Within ωB97M-V//ωB97X-D3(BJ), the gas-phase dissociation PdCp(allyl)⁻ (rearranged) → Pd(allyl) + Cp⁻ (remark: not checked against measurements) is found to have a 0 K dissociation energy of 1.76 eV.
Within ωB97M-V//ωB97X-D3(BJ), the gas-phase dissociation SiCl3(NEt2)⁻ → SiCl2(NEt2) + Cl⁻ (remark: not checked against measurements) is found to have a 0 K dissociation energy of 1.42 eV.
Within ωB97M-V//ωB97X-D3(BJ), the gas-phase dissociation GeCl2(NMe2)⁺ → GeCl(NMe2) + Cl⁺ (remark: not checked against measurements) is found to have a 0 K dissociation energy of 7.56 eV.
the gas-phase dissociation Ti(NH2)2(NMe2)⁻ → Ti(NH2)2⁻ + NMe2 was studied in ωB97M-V//ωB97X-D3(BJ) (remark: not checked against measurements; a ground state's spin is unsure; spin-contaminated; the ion is at best metastable), where its 0 K dissociation energy equals 3.04 eV.
the gas-phase dissociation GeH3(SiH3)⁺ → GeH2(SiH3) + H⁺ was studied in ωB97M-V//ωB97X-D3(BJ) (remark: not checked against measurements), where its 0 K dissociation energy equals 7.47 eV.
the gas-phase dissociation C2F5CN⁺ (much stretched) → C2F5 + CN⁺ (parent molecule: pentafluoropropionitrile) was studied in ωB97M-V//ωB97X-D3(BJ) (remark: not checked against measurements; DFT may falsely share the charge between the ion's pieces), where its 0 K dissociation energy equals 6.56 eV.
Within ωB97M-V//ωB97X-D3(BJ), the gas-phase dissociation GeMe2Cl⁺ → GeMeCl⁺ + CH3 (remark: not checked against measurements) is found to have a 0 K dissociation energy of 3.55 eV.
the gas-phase dissociation ScCl3(OMe2)⁻ → ScCl2(OMe2) + Cl⁻ was studied in ωB97M-V//ωB97X-D3(BJ) (remark: not checked against measurements), where its 0 K dissociation energy equals 2.26 eV.
Within ωB97M-V//ωB97X-D3(BJ), the gas-phase dissociation RuO2Cl2⁺ → RuO2Cl + Cl⁺ (remark: not checked against measurements) is found to have a 0 K dissociation energy of 4.80 eV.
Within ωB97M-V//ωB97X-D3(BJ), the gas-phase dissociation SiCl3(OAc)⁺ → SiCl3⁺ + OAc (remark: not checked against measurements) is found to have a 0 K dissociation energy of 2.65 eV.
Within ωB97M-V//ωB97X-D3(BJ), gas-phase cleavage of the parent ion FeI2⁺ into the fragment ion FeI⁺ and atomic I (remark: not checked against measurements; includes a large, rough spin-orbit shift; unsure, as CCSD(T) disagrees; a ground state's spin is unsure) is found to have a 0 K dissociation energy of 1.39 eV.
the gas-phase dissociation ZrCp2Me2⁻ → ZrCpMe2⁻ + Cp was studied in ωB97M-V//ωB97X-D3(BJ) (remark: not checked against measurements; a ground state's spin is unsure), where its 0 K dissociation energy equals 4.23 eV.
the gas-phase dissociation AlMe(acac)⁻ → Al(acac) + CH3⁻ (acac: acetylacetonato) was studied in ωB97M-V//ωB97X-D3(BJ) (remark: not checked against measurements; a ground state's spin is unsure), where its 0 K dissociation energy equals 2.46 eV.
the gas-phase fragmentation [SnCl3(NH2)]⁺ → [SnCl3]⁺ + NH2 was studied in ωB97M-V//ωB97X-D3(BJ) (remark: not checked against measurements), where its 0 K dissociation energy equals 1.99 eV.
Within ωB97M-V//ωB97X-D3(BJ), the gas-phase dissociation Mo(CO)(PMe3)⁻ → Mo(PMe3)⁻ + CO (remark: not checked against measurements; far from the other functionals; a ground state's spin is unsure; spin-contaminated) is found to have a 0 K dissociation energy of 1.74 eV.
Within ωB97M-V//ωB97X-D3(BJ), gas-phase fragmentation of the SnFCl3⁻ anion to SnCl3⁻ and atomic fluorine (remark: not checked against measurements) is found to have a 0 K dissociation energy of 3.00 eV.
Within ωB97M-V//ωB97X-D3(BJ), the gas-phase dissociation VMe⁻ → V + CH3⁻ (remark: not checked against measurements; a ground state's spin is unsure) is found to have a 0 K dissociation energy of 2.83 eV.
the gas-phase dissociation ZrCp(NH2)2⁺ → ZrCp(NH2)⁺ + NH2 was studied in ωB97M-V//ωB97X-D3(BJ) (remark: not checked against measurements), where its 0 K dissociation energy equals 4.41 eV.
the gas-phase dissociation Nb(NtBu)Cl⁻ → NbCl + NtBu⁻ was studied in ωB97M-V//ωB97X-D3(BJ) (remark: not checked against measurements; a ground state's spin is unsure), where its 0 K dissociation energy equals 6.44 eV.
Within ωB97M-V//ωB97X-D3(BJ), the gas-phase dissociation InH2(NHMe)⁺ → InH2 + NHMe⁺ (rearranged) (remark: not checked against measurements) is found to have a 0 K dissociation energy of 1.07 eV.
the gas-phase dissociation Pt(allyl)2⁺ → Pt(allyl) + allyl⁺ was studied in ωB97M-V//ωB97X-D3(BJ) (remark: not checked against measurements), where its 0 K dissociation energy equals 4.58 eV.
the gas-phase dissociation CoMe(CO)2⁻ → Co(CO)2⁻ + CH3 was studied in ωB97M-V//ωB97X-D3(BJ) (remark: not checked against measurements; unsure, as CCSD(T) disagrees; spin-contaminated; a ground state's spin is unsure), where its 0 K dissociation energy equals 2.36 eV.
loss of Cl⁻ from gaseous BCl2(OSiH3)⁻ to give BCl(OSiH3) was studied in ωB97M-V//ωB97X-D3(BJ) (remark: not checked against measurements; the ion is at best metastable), where its 0 K dissociation energy equals 1.54 eV.
Within ωB97M-V//ωB97X-D3(BJ), Al(CF3)2⁻(g) → Al(CF3)(g) + CF3⁻(g) (remark: not checked against measurements) is found to have a 0 K dissociation energy of 2.38 eV.
the gas-phase fragmentation [AlOCl2]⁺ (rearranged structure) → [AlOCl]⁺ + Cl was studied in ωB97M-V//ωB97X-D3(BJ) (remark: not checked against measurements), where its 0 K dissociation energy equals 2.94 eV.
Within ωB97M-V//ωB97X-D3(BJ), the gas-phase dissociation VCl3(OEt)⁺ → VCl3 + OEt⁺ (rearranged) (remark: not checked against measurements) is found to have a 0 K dissociation energy of 0.63 eV.
gas-phase fragmentation of the BH2(CF3)⁻ anion to BH(CF3)⁻ and atomic hydrogen was studied in ωB97M-V//ωB97X-D3(BJ) (remark: not checked against measurements; a ground state's spin is unsure), where its 0 K dissociation energy equals 4.35 eV.
the gas-phase dissociation GeMe3Br⁺ → GeMe3⁺ + Br was studied in ωB97M-V//ωB97X-D3(BJ) (remark: not checked against measurements), where its 0 K dissociation energy equals 0.59 eV.
the gas-phase dissociation TaCl4(StBu)⁺ → TaCl4 + StBu⁺ (rearranged) was studied in ωB97M-V//ωB97X-D3(BJ) (remark: not checked against measurements), where its 0 K dissociation energy equals 0.39 eV.
the gas-phase dissociation TaCl4(OMe)⁺ → TaCl4 + OCH3⁺ (rearranged) was studied in ωB97M-V//ωB97X-D3(BJ) (remark: not checked against measurements), where its 0 K dissociation energy equals 1.33 eV.
Within ωB97M-V//ωB97X-D3(BJ), the gas-phase dissociation NHiPr⁺ (rearranged) → NiPr⁺ (rearranged) + H (parent molecule: isopropylaminyl radical) (remark: not checked against measurements) is found to have a 0 K dissociation energy of 5.25 eV.
Within ωB97M-V//ωB97X-D3(BJ), the gas-phase dissociation C2F5Br⁻ → CF3CFBr + F⁻ (parent molecule: bromopentafluoroethane) (remark: not checked against measurements) is found to have a 0 K dissociation energy of 2.64 eV.